First-principles data

Q: What does revTPSS give for tetragonal Sr-La compound Sr2La (P4/nmm, #129)?
A: The density is 3.69 g/cm3 and the electronic DOS g(E_F) is 1.39 per eV per atom.

Q: What does r²SCAN+rVV10 give for orthorhombic yttrium molybdenum boride YMoB4 (Pbam, #55)?
A: The density is 5.99 g/cm3, the E_compound − E_competing phases is -42 meV per atom and the E_coh is 6.61 eV per atom.

Q: What does DFT-PBEsol give for orthorhombic magnesium hafnium niobium nitride MgHfNbN3 (Imm2, #44)?
A: The density is 8.79 g/cm3, the E_compound − E_competing phases is 75 meV per atom and the electronic DOS g(E_F) is 0.29 per eV per atom.

Q: What does DFT-PBEsol give for KPdTe (Pnma)?
A: The density is 5.02 g/cm3, the E_compound − E_competing phases is 42 meV per atom and the electronic DOS g(E_F) is 0.28 per eV per atom.

Task: estimate the r²SCAN+U result for hexagonal manganese sulfide MnS (P63/mmc, #194).
Answer: density 4.07 g/cm3 and E_compound − E_competing phases 34 meV per atom
In the lab, MnS (Fm-3m) shows a density of 4 g/cm³.

Task: estimate the DFT (r2SCAN) result for rhombohedral ZrSc3C3O (R-3m, #166).
Answer: density 4.31 g/cm3, E_compound − E_competing phases 191 meV per atom, E_coh 6.71 eV per atom and electronic DOS g(E_F) 0.33 per eV per atom

Q: What does r²SCAN+rVV10 give for tetragonal ZnCdSi2As4 (I-4, #82)?
A: The density is 4.94 g/cm3, the E_compound − E_competing phases is 11 meV per atom and the E_coh is 3.33 eV per atom.

Q: What does r²SCAN+rVV10 give for monoclinic K2GeSe2 (P21/m, #11)?
A: The density is 3.40 g/cm3, the E_coh is 3.29 eV per atom and the electronic DOS g(E_F) is 0.055 per eV per atom.